First-principles data

Formula; Symmetry; Functional; Result
(112) LaCoIn4 surface; Cmcm; RPBE; adsorption energy of N by RPBE -0.57 eV
Cs2S2O6; P63mc; r²SCAN; static permittivity that screens a point charge 5.5
(210) V6GeSi surface; Pm-3; r²SCAN; work function 4.24 eV
NiPdSi2; Pmn21; r²SCAN; mean energy of a set of vacancies 0.90 eV